Computed values

crystal  system  functional  remark  result
the reaction H2* → 2 H* on Ru(0001) precovered with 1.9 Me-amd per nm²  1.59 nm² cell, Me-amd: N,N'-dimethylacetamidinate  harmonic transition-state theory on rev-vdW-DF2  this method missed its lab check on clean surfaces' barriers  log10 of the forward rate constant in s⁻¹ (200 °C) 12.0; log10 of the forward rate constant in s⁻¹ (300 °C) 12.2; log10 of the forward rate constant in s⁻¹ (400 °C) 12.3; log10 of the backward rate constant in s⁻¹ (300 °C, per site at unit coverages) 8.0; log10 of the reaction probability per collision from the gas (300 °C, if the layer doesn't block it) 0.0
conversion of adsorbed CH3OH to adsorbed CH3O plus adsorbed hydrogen on Ir(211) covered beforehand by 1.6 hfac per nm²  1.82 nm² cell, hfac: hexafluoroacetylacetonate  harmonic transition-state theory on optB88-vdW//rev-vdW-DF2  the same calculation in rev-vdW-DF2 missed its lab check on clean surfaces' barriers  log10 of the forward rate constant in s⁻¹ (200 °C) 5.4; log10 of the forward rate constant in s⁻¹ (300 °C) 6.7; log10 of the forward rate constant in s⁻¹ (400 °C) 7.7; log10 of the backward rate constant in s⁻¹ (300 °C, per site at unit coverages) 3.3